Computed values

- LaLuNb2O8 in P2, neutral Nb vacancy (6-fold site), 24-atom cell: HSE computed largest spacing between adjacent energy levels near the Fermi level 1.879 eV, computed E_gap (HOMO-LUMO) 0.000 eV, net spin magnetic moment per cell 5 Bohr magnetons, highest spin magnetic moment among all atomic sites 1.188 Bohr magnetons
- zinc-blende CdTe in F-43m: GLLB-SC electron effective mass 0.08 mₑ; vs lab value: electron mass 0.106 m_e
- Pb2GeTeSe2 in C2/m: DFT-LDA computed band gap 0.00 eV
- Al2VO5 in No. 63: GGA-PBEsol B0 196 GPa
- CaLa2O4 in No. 227: r²SCAN lattice constant a 10.14 angstrom
- Ti3GaO in No. 63, substitutional Mo impurity at the Ti site (site 2 of 2), substituted fraction x = 1/18: DFT-LDA (remark: doubtful: it includes the strain energy of another functional's geometry) substitution energy 1.64 eV
- Sr2PbGe2 in Cmmm, (100) surface, 6.0 Å film: v2-sregTM DOS near EF (about ±0.2 eV) 0.861 states/eV per atom
- Sn2GeSi in P-3m1, neutral Si vacancy, 32-atom cell: GGA-PBEsol DOS near EF (about ±0.4 eV) 0.297 states/eV per atom
- LaAgF4(1 0 1) surface in No. 123, 13.2 Å thick: vdW-DF-cx (remark: doubtful: it includes the strain energy of another functional's geometry) γ_surf 0.51 J/m2
- SrNiS3 in No. 194: r²SCAN crystal density 3.966 g cm⁻³, average nearest-neighbor distance 2.459 angstrom, lattice constant a 6.398 angstrom, c 5.729 angstrom, mean bond length at the S site for 2-fold coordination 2.274 angstrom
- Y3Al(3 1 1) surface in No. 221, 8.5 Å thick: optPBE-vdW (remark: doubtful: it includes the strain energy of another functional's geometry) γ_surf 1.20 J/m2
- Ti6PtGe2 in P-62m, neutral Ti vacancy (13-fold site), 27-atom cell, from the pure elements: PET-OMAD-S (machine-learned potential) formation enthalpy 3.07 eV
- MnAl12 in Im-3, Pb substituting for Al, 1 in 24: GGA-PBEsol substitution energy 1.41 eV
- MgTiN2(10-10) surface in No. 166, 4.3 Å thick: r2SCAN+D3(BJ) γ_surf 3.37 J/m2
- GdFe2B2 in I4/mmm, (100) surface, 5.4 Å film: PBEsol+SOC γ_surf 2.81 J/m2
- K2CdSiTe4(1 0 0) surface in No. 121, 12.7 Å thick: r²SCAN conduction band minimum below the vacuum level 3.84 eV
- SrAl5Ga in P4mm: GGA-PBEsol volume 21.2 Å3/atom
- ordered Sn0.5Ge0.5S0.25Te0.75 in No. 160, substitutional Sb impurity at the Sn site (3-fold site), substituted fraction x = 1/8: r²SCAN substitution energy 1.29 eV
- Ti5Mn4Cu in No. 123: PBEsol+DMFT computed band gap 0.00 eV
- CaRhSi in No. 129: GGA-PBEsol B0 77 GPa
- ordered Ga0.5Al0.5P0.75Sb0.25 in No. 6, substitutional B impurity at the Ga site (next to 3 P and 1 Sb), substituted fraction x = 1/8: PET-OMat-S (machine-learned potential) substitution energy 1.26 eV
- SrMnF6 in R-3m, S substituting for F, 1 in 24: HSE (remark: doubtful: the run may have ended in a false, metastable or unconverged electronic or spin state) computed largest spacing between adjacent energy levels near the Fermi level 2.471 eV, computed E_gap (HOMO-LUMO) 2.471 eV, net spin magnetic moment per cell 13 Bohr magnetons
- Zr6IrSn2 in No. 189, substitutional Pb impurity at the Sn site, substituted fraction x = 1/6: DFT-LDA (remark: doubtful: it includes the strain energy of another functional's geometry) substitution energy 0.73 eV
- ilmenite-type zinc metastannate: GGA-PBEsol formation energy per atom -1.61 eV per atom
- MgMnBi2S4Cl2(0 1 0) surface in No. 12, 7.7 Å thick: PET-OMat-S (machine-learned potential) (remark: not the ground state) γ_surf 0.31 J/m2
- ScTaCo2Bi2(1 0 0) surface in No. 31, 4.3 Å thick: HSE conduction band minimum below the vacuum level 3.59 eV
- Mg3BN3 in P63/mmc, Cr substituting for B, 1 in 8: PBEsol+SOC (remark: doubtful: the moment doesn't fit the electron count, so bands are partly filled on this k-mesh) net spin magnetic moment per cell 2.871 Bohr magnetons, highest spin magnetic moment among all atomic sites 2.645 Bohr magnetons, largest single-atom μ_orb (magnitude) 0.005 Bohr magnetons
- AlB2AsPSb in No. 8: GGA-PBEsol longitudinal sound speed in the polycrystalline material 6.640 km s⁻¹, transverse elastic wave velocity in the polycrystal 3.990 km s⁻¹, Debye characteristic temperature from elastic data 508.0 K, hole effective mass mh* harmonically averaged over directions 0.275 mₑ
- Mg2Sc3Cu(1 1 0) surface in No. 123, 4.6 Å thick: DFT-LDA electron work function 3.49 eV
- ordered SrSe0.8Te0.2 in No. 87: BEEF-vdW (remark: doubtful: it includes the strain energy of another functional's geometry) formation energy per atom -2.05 eV per atom
- ZrTiSn in I4/mmm, (100) surface, 7.9 Å film: HSE DOS near EF (about ±0.2 eV) 0.563 states/eV per atom, spin polarization around the Fermi energy 2.61 %, highest spin magnetic moment among all atomic sites 1.649 Bohr magnetons
- lithium tantalate (LiTaO3) in No. 63, (0 1 0) slab, 15.1 Å thick: DFT-LDA electron work function 5.66 eV